DFT results

Pt7Cu2 (space group P-31m, trigonal), Ni-on-Cu substitution, 1 in every 6 substituted
functional: DFT-r2SCAN
remark: doubtful
energy of substitution: 0.09 eV

In3Ga3P2As4 (space group P1, triclinic), Si-on-As substitution (site 3 of 4), 1 in every 8 substituted
functional: PET-OMat-S (machine-learned potential)
energy of substitution: 1.29 eV

HfWSi (space group Pnma, orthorhombic), Ga-on-Si substitution, 1 in every 8 substituted
functional: DFT (LDA)
remark: doubtful: it includes the strain energy of another functional's geometry
energy of substitution: 0.86 eV

MgCdSTe (space group I212121), Cl substituting for S, 1 in 8
functional: SevenNet-0+D3(BJ) (machine-learned potential)
energy of substitution: -0.56 eV

L12 Pt3Ag, Rh-on-Ag substitution, 1 in every 8 substituted
functional: DFT (LDA)
remark: doubtful: it includes the strain energy of another functional's geometry
energy of substitution: -0.22 eV

SiS2 (silicon(IV) sulfide) (space group P21/c, monoclinic), In-on-Si substitution, 1 in every 12 substituted
functional: r2SCAN+D3(BJ)
energy of substitution: 2.02 eV

TaW (space group P4/nmm, tetragonal), Pb-on-Ta substitution, 1 in every 16 substituted
functional: DFT-r2SCAN
energy of substitution: 2.38 eV

ZnN2O6 (space group Pa-3, cubic), As-on-N substitution, 1 in every 8 substituted
functional: DFT-PBEsol
energy of substitution: -1.14 eV

Na2CoSnO4 (space group P2/m, monoclinic), F-on-O substitution (3-fold site), 1 in every 16 substituted
functional: DFT-r2SCAN
energy of substitution: 0.10 eV

Pb5SnS5Se (space group P3m1), Ge substituting for Sn, 1 in 4
functional: DFT-r2SCAN
energy of substitution: 0.54 eV

Ca2MgRh4As3 (space group P-4m2), Bi substituting for As (4-fold site), 1 in 12
functional: DFT-r2SCAN
energy of substitution: 0.23 eV

HgGa2Se3Te (space group P1, triclinic), Li-on-Hg substitution, 1 in every 5 substituted
functional: DFT-HSE06
remark: doubtful: it includes the strain energy of another functional's geometry
energy of substitution: -0.43 eV

Ta5CN4 (space group P-6m2, hexagonal), P-on-N substitution (site 2 of 2), 1 in every 16 substituted
functional: PET-MAD-S 1.6 (machine-learned potential)
energy of substitution: 3.15 eV

In2AlNP2 (space group P1), S substituting for N (next to 4 In), 1 in 4
functional: DFT-PBEsol
energy of substitution: -1.49 eV

LaRuFeSi2 (space group I-4m2, tetragonal), Y-on-La substitution, 1 in every 5 substituted
functional: rSCAN
remark: doubtful: it includes the strain energy of another functional's geometry
energy of substitution: -0.08 eV

Ru2RhCoAl4 (space group R3m, rhombohedral), Cu-on-Ru substitution (8-fold site), 1 in every 8 substituted
functional: DFT-PBEsol
energy of substitution: 0.37 eV

Cu2CdSiS4 (space group Pmn21), Ta substituting for Cd, 1 in 4
functional: SevenNet-l3i5 (machine-learned potential)
energy of substitution: 1.23 eV

AgCuAl6 (space group Fm-3m), Co substituting for Cu, 1 in 4
functional: DFT-PBEsol
energy of substitution: -0.38 eV

Ga2S2Te (space group I41md, tetragonal), Hf-on-Ga substitution, 1 in every 16 substituted
functional: r2SCAN+D3(BJ)-ATM
remark: doubtful: it includes the strain energy of another functional's geometry
energy of substitution: 0.10 eV

Sc3CP (space group Cmcm, orthorhombic), F-on-C substitution, 1 in every 6 substituted
functional: DFT-HSE06
remark: doubtful: it includes the strain energy of another functional's geometry
energy of substitution: -3.46 eV

CuHf2Bi3 (space group P-4m2, tetragonal), Ge-on-Bi substitution (8-fold site), 1 in every 12 substituted
functional: PET-MAD-S 1.6 (machine-learned potential)
energy of substitution: -0.02 eV

HfSeTe (space group Cm, monoclinic), I-on-Te substitution (site 4 of 5), 1 in every 10 substituted
functional: rVV10
energy of substitution: -0.57 eV

Au13In3 (space group P-6m2, hexagonal), Cd-on-In substitution (site 1 of 2), 1 in every 6 substituted
functional: DFT-r2SCAN
remark: doubtful
energy of substitution: -0.06 eV

MgTi5Ni6 (space group C2/m, monoclinic), Hf-on-Ti substitution (site 2 of 3), 1 in every 10 substituted
functional: rev-vdW-DF2
remark: doubtful: it includes the strain energy of another functional's geometry
energy of substitution: -0.04 eV